First-principles data

- TaVCo4 in F-43m, -3.6% uniaxial strain along [001], other dimensions held: DFT (PBEsol) DOS near E$_{F}$ (about ±0.2 eV) 1.689 states/eV per atom, largest local magnetic moment (spin contribution) 0.000 μ_B, σ$_{uniaxial}$ (tensile > 0) -16.56 GPa
- orthorhombic ZrTiSiGe in Pmm2, orthorhombic, +3% [100] uniaxial strain, lateral dimensions fixed: DFT (PBEsol) DOS near E$_{F}$ (about ±0.2 eV) 0.545 states/eV per atom, average Fermi velocity 3.541 10⁵ m/s, energy difference ΔE with respect to the unstrained lattice 9.662 meV atom⁻¹, σ$_{uniaxial}$ (tensile > 0) 6.056 GPa
- bcc Cd: PW91 DOS near E$_{F}$ (about ±0.2 eV) 0.423 states/eV per atom
- CuGaS2 in P3m1: DFT (PBE) DOS near E$_{F}$ (about ±0.2 eV) 0.111 states/eV per atom
- rhombohedral CdSnSb$_{2}$ in R3m, rhombohedral: revTPSS DOS near E$_{F}$ (about ±0.2 eV) 0.205 states/eV per atom, average Fermi velocity 4.732 10⁵ m/s
- cubic CuAl in Pm$\bar{3}$m, cubic, using the NiAl cell parameters: DFT (PBEsol) DOS near E$_{F}$ (about ±0.2 eV) 0.273 states/eV per atom, average Fermi velocity 8.836 10⁵ m/s
- orthorhombic PtSi in Pnma, -1.2% biaxial strain in the (001) plane: DFT (r2SCAN) (remark: doubtful: the k-mesh, or the interpolation on it, may be too coarse) DOS near E$_{F}$ (about ±0.2 eV) 0.213 states/eV per atom
- tetragonal Ta$_{2}$W$_{3}$CN$_{4}$ in I4/mmm, tetragonal, using the Ta$_{2}$Nb$_{3}$CN$_{4}$ cell parameters: DFT (PBE) DOS near E$_{F}$ (about ±0.2 eV) 0.581 states/eV per atom
- monoclinic Pt$_{2}$Ir$_{2}$SiGe$_{3}$ in Pm, monoclinic: revTPSS DOS near E$_{F}$ (about ±0.2 eV) 0.147 states/eV per atom
- rock-salt AgF: DFT (PBE) (remark: doubtful) DOS near E$_{F}$ (about ±0.2 eV) 0.149 states/eV per atom
- tetragonal SrZnVO$_{4}$ in I4mm, tetragonal: DFT (r2SCAN) DOS near E$_{F}$ (about ±0.2 eV) 0.488 states/eV per atom, spin polarization P close to the Fermi level 95.91 %, largest local magnetic moment (spin contribution) 0.723 μ_B
- orthorhombic WIrO$_{4}$ in Cmmm, orthorhombic, -2.4% [010] uniaxial strain, lateral dimensions fixed: revTPSS DOS near E$_{F}$ (about ±0.2 eV) 0.255 states/eV per atom
- ordered NbS$_{0.5}$Se$_{1.5}$, 2D slab: DFT (PBE) DOS near E$_{F}$ (about ±0.2 eV) 0.807 states/eV per atom
- rhombohedral Hf$_{2}$ZrN$_{2}$ in R$\bar{3}$m, rhombohedral, biaxial ε$_{∥}$ = -1.2%, (10$\bar{1}$0) plane: DFT (PBEsol) DOS near E$_{F}$ (about ±0.2 eV) 0.375 states/eV per atom
- monoclinic HfTiSiGe in Pm, monoclinic: DFT (PBE) DOS near E$_{F}$ (about ±0.2 eV) 0.256 states/eV per atom
- orthorhombic Pt$_{2}$AgCu$_{5}$ in Cmmm, orthorhombic: DFT-LDA DOS near E$_{F}$ (about ±0.2 eV) 0.378 states/eV per atom